Simulation summary

* Rh2Ca2B [No. 15]: DFT-r2SCAN lightness (L*) 77, CIELAB red-green coordinate a* -1, CIE b* 8, chroma C* 8
* Zn5Tm4Ge6 [No. 36]: DFT-r2SCAN lightness (L*) 78, CIELAB red-green coordinate a* -1, CIE b* 0.00, chroma C* 1
* ThSb [No. 225]: r2SCAN+rVV10 lightness (L*) 62, CIELAB red-green coordinate a* -2, CIE b* -11, chroma C* 11
* Ag2BaAsSe4 [No. 23]: r2SCAN+rVV10 lightness (L*) 62, CIELAB red-green coordinate a* 0.00, CIE b* 9, chroma C* 9
* ReWNb3 [No. 63]: DFT-r2SCAN lightness (L*) 81, CIELAB red-green coordinate a* 2, CIE b* 1, chroma C* 2
* GaIn3Pd4Ba2 [No. 115]: DFT-r2SCAN lightness (L*) 85, CIELAB red-green coordinate a* -5, CIE b* 20, chroma C* 20
* Zr2Bi [C2/m]: DFT-r2SCAN lightness (L*) 77, CIELAB red-green coordinate a* 1, CIE b* -1, chroma C* 1
* PtScSi2 [No. 62]: DFT-r2SCAN lightness (L*) 74, CIELAB red-green coordinate a* -1, CIE b* 5, chroma C* 5
* La2MgZr [P4/mmm]: DFT-r2SCAN lightness (L*) 86, CIELAB red-green coordinate a* 1, CIE b* 4, chroma C* 5
* Cu4Na3S4 [No. 55]: DFT-r2SCAN lightness (L*) 50, CIELAB red-green coordinate a* -3, CIE b* -3, chroma C* 4
* Co7V [No. 187]: DFT-r2SCAN lightness (L*) 85, CIELAB red-green coordinate a* 0.00, CIE b* -3, chroma C* 3
* CrMnGaC [P63mc]: DFT-r2SCAN lightness (L*) 77, CIELAB red-green coordinate a* 4, CIE b* 2, chroma C* 5
* Cu2Ba [No. 141]: DFT-r2SCAN lightness (L*) 80, CIELAB red-green coordinate a* 2, CIE b* 12, chroma C* 12
* AlAuMgCa [No. 12]: DFT-r2SCAN lightness (L*) 80, CIELAB red-green coordinate a* 0.00, CIE b* -1, chroma C* 1
* Au5Ba6Ge [No. 65]: DFT-r2SCAN lightness (L*) 70, CIELAB red-green coordinate a* 11, CIE b* 16, chroma C* 20
* AlZnCu2Se4 [No. 121]: DFT-r2SCAN lightness (L*) 43, CIELAB red-green coordinate a* -1, CIE b* -11, chroma C* 11